Simulation summary

GGA-PBEsol gives AgPdPtTa [#119] (with the lattice vectors of TaRhPtPd) a resistivity ρ at 300 K of 48 μΩ cm.
r²SCAN predicts that BaSi2SnZn [#119] has a resistivity ρ at 300 K of 42 μΩ cm.
r²SCAN predicts that BaLi2Ni3 [#191] has a resistivity ρ at 300 K of 31 μΩ cm.
GGA-PBEsol predicts that InNTi2 [#166] has a resistivity ρ at 300 K of 49 μΩ cm.
GGA-PBEsol gives AsPd2Te [#187] a resistivity ρ at 300 K of 35 μΩ cm.
GGA-PBEsol gives AlZn3 [#139] a resistivity ρ at 300 K of 4 μΩ cm.
r²SCAN predicts that AgAl3PtRu [#38] (with the lattice vectors of RuPtCuAl3) has a resistivity ρ at 300 K of 29 μΩ cm.
r²SCAN predicts that Rh2RuZn [#119] has a resistivity ρ at 300 K of 17 μΩ cm.
GGA-PBEsol predicts that B6NbV2 [#191] has a resistivity ρ at 300 K of 11 μΩ cm.
r²SCAN predicts that CoPdSi [#216] has a resistivity ρ at 300 K of 5 μΩ cm.
GGA-PBEsol predicts that HfNiRuSc [#216] has a resistivity ρ at 300 K of 12 μΩ cm.
r²SCAN predicts that Y2Rh2In [Immm] has a resistivity ρ at 300 K of 36 μΩ cm.
GGA-PBEsol predicts that Mo2N3Zr [#187] (with the lattice vectors of ZrNb2N3) (remark: doubtful) has a resistivity ρ at 300 K of 93 μΩ cm.
r²SCAN gives Mo6NbV [#38] a resistivity ρ at 300 K of 5 μΩ cm.
GGA-PBEsol predicts that TaTi3C2 [Pm] (on the lattice of HfTi3C2) has a resistivity ρ at 300 K of 35 μΩ cm.
r²SCAN gives AuIn2Pd [#164] a resistivity ρ at 300 K of 9 μΩ cm.
GGA-PBEsol predicts that Cu2Ga2Y [#139] (with the lattice vectors of YZn2Ga2) has a resistivity ρ at 300 K of 15 μΩ cm.
r²SCAN gives MoNZr [#129] (+1% strain along the [110] axis, no transverse cell relaxation) a resistivity ρ at 300 K of 20 μΩ cm.
r²SCAN gives BaScSi [#129] a resistivity ρ at 300 K of 87 μΩ cm.
r²SCAN gives GeLaPt [#194] (remark: doubtful) a resistivity ρ at 300 K of 108 μΩ cm.
GGA-PBEsol predicts that CuPd2Ti [#139] has a resistivity ρ at 300 K of 11 μΩ cm.
GGA-PBEsol gives CuRu2Sc3 [#65] a resistivity ρ at 300 K of 10 μΩ cm.
r²SCAN predicts that IrSrTi [#129] has a resistivity ρ at 300 K of 91 μΩ cm.
GGA-PBEsol predicts that AgAl4Pd5 [#123] has a resistivity ρ at 300 K of 8 μΩ cm.
GGA-PBEsol gives AsC2Hf4Se [#187] a resistivity ρ at 300 K of 23 μΩ cm.
GGA-PBEsol gives CuGeTi [#139] a resistivity ρ at 300 K of 13 μΩ cm.
r²SCAN predicts that MgZn5 [R32] has a resistivity ρ at 300 K of 11 μΩ cm. In the lab, MgZn5 (phase not stated) shows a resistivity of 23.697 μΩ cm (polycrystal, 313 K, electrical conductivity, deformed sample).
r²SCAN gives OZr2 [#58] a resistivity ρ at 300 K of 35 μΩ cm.
GGA-PBEsol gives GaHf2Ti [#123] a resistivity ρ at 300 K of 34 μΩ cm.
r²SCAN predicts that CoNiCuAl3 [P3m1] (+1.6% biaxial strain in the (11-20) plane, other dimensions held) has a resistivity ρ at 300 K of 9 μΩ cm.
r²SCAN gives HfS [#194] (remark: doubtful: two programs disagree under PBEsol) a resistivity ρ at 300 K of 31 μΩ cm.
GGA-PBEsol gives CaGaMgSr [#216] (remark: doubtful) a resistivity ρ at 300 K of 44 μΩ cm.